Fe$_3$Pt$_4$In in Pmmm, no. 47 | HISS | calculated band gap 0.0 eV
Pb$_4$SrTe$_5$ in R$\bar{3}$m, no. 166, -1.6% biaxial strain in the (0001) plane | PBEsol | directional harmonic mean hole mass ⟨1/m$_h$*⟩⁻¹ 0.158 mₑ | E(ε) − E(0) 3.261 meV per atom | mean biaxial stress (tension positive) -0.958 GPa
CaTl$_2$Bi$_2$ in P6$_3$/mmc, no. 194 | MACE-MPA-0 (machine-learned potential) | average volume per atom 38 Å^3/atom
CuCl$_2$, two-dimensional structure | r2SCAN+D4 | EA 6.3 eV
LiAuH$_2$S$_2$ in Pm, no. 6 | PBEsol (remark: doubtful) | unit-cell edge length b 4.277 Å
Sn$_2$PbCdSe$_4$ in Cmmm, no. 65 | r2SCAN | formation enthalpy -0.5 eV/atom
C7H7NO2Se4 in P21/c, on the lattice of C7H7NO2S4 | HSE06+D3 (remark: doubtful) | m$_e$* 2.24 mₑ
GaSbSe in Cm, no. 8, at 1 GPa | HSE06 | m$_e$* 0.53 mₑ